DFT results

DFT-HSE06 predicts that monoclinic Sr2N2F (space group No. 15) has a calculated direct band gap of 1.18 eV.